DFT results

Task: estimate the rev-vdW-DF2//r2SCAN+rVV10 result for the reaction [C6H4N3]* + Hf(NMe2)4 → NMe2* + [C6H4N3]Hf(NMe2)3* (Hf(NMe2)4 = tetrakis(dimethylamido)hafnium) at a full inhibitor layer of benzotriazole (bound by benzotriazole + OH* → C6H4N3* + H2O; 4.2 per nm²), less one molecule per cell, on a-HfO₂ slab with 6.7 surface OH per nm² (1.19 nm² periodic slab model) (remark: not checked against measurements; in the adsorbed product the ligand only bridges to the surface; one patch of a glass that a learned potential made).
Answer: reaction energy (from the separated reactants to the adsorbed products) -0.78 eV

Task: estimate the optB88-vdW//r2SCAN+rVV10 result for H2 adsorbed on a full inhibitor layer of benzotriazole (bound by benzotriazole → C6H4N3* + ½ H2; 5.0 per nm²) on bare TiN(100) (1.78 nm² cell) (remark: r2SCAN+rVV10 missed its lab check on layers' densities and losses).
Answer: molecular adsorption energy (negative if bound) -0.14 eV

Q: What does rev-vdW-DF2//r2SCAN+rVV10 give for Mo(CO)6 adsorbed on a full inhibitor layer of (dimethylamino)dimethyl(octyl)silane (bound by SiMe2(nOct)(NMe2) + H* → SiC10H23* + C2H7N; 2.8 per nm²), less one molecule per cell, on a-SiO₂ slab with 4.1 surface OH per nm² (1.45 nm² periodic slab model) (remark: not checked against measurements; a better pose may have been missed; one patch of a glass that a learned potential made; the reference layer relaxed to a lower form; the slab has a lower form)?
A: The molecular adsorption energy (negative if bound) is -0.47 eV.